Simulation summary

monoclinic NbMoSe4 [Cm, No. 8], +0.75% axial strain in the [100] direction by r²SCAN+D3(BJ) => near-Fermi-level density of states (DOS, window half-width ≈ 0.2 eV) 0.540 states/eV per atom, strain energy 0.090 meV/atom, uniaxial stress σ (positive in tension) 0.340 GPa